Simulation summary

Crystal, System, Theory, Remark, Initial-state O 1s binding-energy shift (relative to its element's mean in the defect-free film) [eV], Initial-state O 1s binding-energy shift (relative to the same atom without the defect) [eV]
amorphous InGaZnO4, "O atom (bonded to 1 In, 2 Ga and 1 Zn; 2.78 Å from the defect) at interstitial H (charge -1; as a hydroxyl; nearest metals Zn at 2.3 Å, Ga at 2.3 Å, In at 2.6 Å, Ga at 2.7 Å and Ga at 3.2 Å)", r2SCAN meta-GGA, "not checked against measurements; a learned potential made the glass; it may ionize in a larger cell; metals trap two of the electrons, and in HSE06 such forms are almost never as stable as charge +1; includes a lasting rearrangement of the glass; without the cell's charged background, about 0.2 eV higher per unit of positive charge; with the core hole its sign may differ", -0.06, -0.43